First-principles data

Within MACE-MPA-0 (machine-learned potential), Ti5VPd3 (Fmm2) is found to have a Hill shear modulus of 46.07 GPa, a Hill-averaged Young's modulus of 125.2 GPa, a largest normal-mode wavenumber at the simulation cell's Brillouin-zone center of 305.8 cm^-1, an energy relative to the composition-weighted average of Ti₂Pd and V₂Pd in their I4/mmm forms of 23.57 meV atom⁻¹, a Poisson's ratio (Hill) of 0.359 and an aggregate compressional wave velocity VP of 5.408 km s⁻¹.
LaRhPdGa₂ (P4/nmm) was studied in PET-OMat-S (machine-learned potential), where its Hill shear modulus equals 26.36 GPa, its Hill-averaged Young's modulus equals 72.66 GPa, its c11 equals 143.0 GPa, its c12 equals 76.26 GPa, its c13 equals 82.57 GPa and its c33 equals 127.2 GPa.
BeHg₂S₃ (Cmc2₁) was studied in PBEsol, where its Hill shear modulus equals 25.62 GPa, its Hill-averaged Young's modulus equals 68.57 GPa, its largest normal-mode wavenumber at the simulation cell's Brillouin-zone center equals 532.6 cm^-1, its Poisson's ratio (Hill) equals 0.338, its aggregate compressional wave velocity VP equals 3.944 km s⁻¹ and its speed of sound (shear waves, polycrystal) equals 1.949 km s⁻¹.
Hf₂Ti₄PdSb (Pm) was studied in PET-OMat-S (machine-learned potential), where its Hill shear modulus equals 48.79 GPa, its Hill-averaged Young's modulus equals 128.7 GPa, its largest normal-mode wavenumber at the simulation cell's Brillouin-zone center equals 289.3 cm^-1, its energy relative to the composition-weighted average of Ti₆PdSb and Hf₆PdSb in their Pm3̄ forms equals 20.62 meV atom⁻¹, its Poisson's ratio (Hill) equals 0.319 and its aggregate compressional wave velocity VP equals 4.566 km s⁻¹.